First-principles data

r²SCAN run on ordered Mg0.5Zn0.5MoN2 in #164 finished: energy spacing of the two uppermost valence bands = 0.85 eV